When MoCl5 adsorbed on a full inhibitor layer of ethanol (bound by EtOH + OH* → C2H5O* + H2O; 4.7 per nm²), less one molecule per cell, on amorphous Ta2O5 with 4.7 OH per nm² (1.27 nm² cell) is calculated with r2SCAN+rVV10 (remark: not checked against measurements; it binds more strongly between the inhibitors; one patch of a glass that a learned potential made; the slab has a lower form), the molecular adsorption energy, E(surface + molecule) − E(surface) − E(molecule) is -1.17 eV.
We ran r2SCAN on N_O-H complex near the a-Al$_{2}$O$_{3}$/a-InGaZnO$_{4}$ interface (2.7 Å deep in a-InGaZnO$_{4}$, measured from interface 2) (remark: one site in one model; includes a wider rearrangement of the stack; not checked against measurements) and found that its H binding energy at fixed charge state q = +1 (free-atom reference, positive = bound) is 2.88 eV and its binding energy of H relative to a free H atom (positive if bound), Fermi level at the CBM of amorphous InGaZnO$_{4}$ is 3.54 eV.
We ran HISS on an O vacancy near the interfaces of Hf$_{0.5}$Zr$_{0.5}$O$_{2}$ over SiO$_{2}$ on Si(001) (0.8 Å into the amorphous SiO2 from interface 3, the second interface of SiO2 with Hf0.5Zr0.5O2, at a site bonded to 1 Hf + 1 Si + 1 Zr) (remark: one site in one model; the defect moves or rebonds away from this site; not converged with the cell's size; the same calculation in HSE06 missed its lab check) and found that its effective correlation energy U_eff at charge state +1 is -1.04 eV.
When a C–Cu defect pair (C$_{\mathrm{O}}$–Cu$_{\mathrm{i}}$) in quartz (SiO$_{2}$) in #154 (charge +1, spin 1, about C1 symmetry, nucleus: Si with 3 O at 1.61 to 1.62 Å and 1 C at 1.79 Å, 1.79 Å from the atom with the most spin) is calculated with DD-PBE0 on HSE06 geometries (remark: the ground state is unsure), the site spin magnetisation (Voronoi-cell integration) is 0.028 electrons.
When substitutional Sn on the Hf site in HfO$_{2}$ in #29 is calculated with DD-RSH-CAM (remark: this charge state isn't settled), the minimum Sn–O interatomic distance in charge state +2 is 1.99 Å, the off-center distance of the Sn dopant, charge state +2 is 0.18 Å, the minimum Sn–O interatomic distance in charge state 0 is 2.01 Å, the off-center distance of the Sn dopant, charge state 0 is 0.07 Å, the minimum Sn–O interatomic distance in charge state -2 is 2.15 Å and the off-center distance of the Sn dopant, charge state -2 is 0.16 Å.
We ran r2SCAN+rVV10//rev-vdW-DF2 on the reaction Ti(C6H6)* → Ti(cyclo[CCHCHCHCHCH])* + H* on Al-terminated γ-TiAl(110) (remark: the same calculation in rev-vdW-DF2 missed its lab check; the energy of spin polarization is rev-vdW-DF2's; the slab's lower magnetic state isn't used) and found that its activation energy from the adsorbed reactant is 1.90 eV.
We ran optB88-vdW//rev-vdW-DF2 on the reaction cyclo[CCH(O)CH2CH2CCHCH2CH]* → CCHCH2CHCCH2CH2CHO* on Ru(0001) (remark: not checked against measurements) and found that its ΔE$_{rxn}$ (species adsorbed separately) is -0.46 eV.
We ran r2SCAN+rVV10 on Ruddlesden-Popper Sr4Ti3O10 with 1 Sn for Ti in 2 formula units (stress-free, space group C2/m) (remark: not checked against measurements) and found that its proportion of the valence band edge derived from oxygen states is 0.98 and its Ti contribution to the conduction band minimum is 0.95.
When a water interstitial (H2O or 2 OH) in a-InGaZnO$_{4}$ (quench rate 270 K ps⁻¹) (at a site beside a void where it rests at charge 0 as two hydroxyls, with O bonded to Zn at 2.12 Å, In at 2.20 Å, In at 2.26 Å, and O bonded to Zn at 1.92 Å, In at 2.10 Å) is calculated with HSE06 (relaxed in HSE06) (remark: a learned potential made the glass; not checked against measurements, and a related check on crystals missed; one site in one model; includes a lasting rearrangement of the glass; the glass itself moved as HSE06 relaxed it), the ΔE(molecule → 2 OH) is -0.99 eV.
We ran a collision-limit estimate on CCSD(T)//PBE0-D3(BJ) on the gas-phase reaction Fe(C6H6)(C4H6) → Fe(C4H6) + C6H6 (C4H6: butadiene) (remark: not checked against measurements; a large T1 diagnostic; the program warned about an electronic state) and found that its log10 of an upper bound on the high-pressure rate constant in s⁻¹ at 200 °C is -10.6, its log10 of an upper bound on the high-pressure rate constant in s⁻¹ at 300 °C is -5.2 and its log10 of an upper bound on the high-pressure rate constant in s⁻¹ at 400 °C is -1.4.
We ran r2SCAN on an O–O defect pair (O$_{\mathrm{N}}$–O$_{\mathrm{N}}$) in beta-Si$_{3}$N$_{4}$ (ground-state configuration in each charge state) (remark: not checked against measurements) and found that its V$_{rel}$ (q = 0) is 7.3 Å^3, its biaxial strain coefficient of the formation energy, (001) plane, tensile strain positive, charge state q = 0 is -223 meV/%, its rate of change of the formation energy with uniaxial-stress tensile strain along [100], q = 0, lowest value over orientations is -83 meV/% and its strain derivative of the defect formation energy for uniaxial stress along [100] (tensile strain positive), charge state 0, maximum over defect orientations is -49 meV/%.
We ran vdW-DF2 on Ti(OiPr)4 adsorbed on Mo(110), with half a layer of O in threefold hollows (2×1) (coverage 0.55 per nm², reacted: split into TiC9H21O3 (on Mo and O) and C3H7O (on Mo), 1 Ti-O bond opened) (remark: not checked against measurements; other products may be lower) and found that its adsorption energy of the reacted state relative to the gas-phase molecule (negative if exothermic) is -2.64 eV.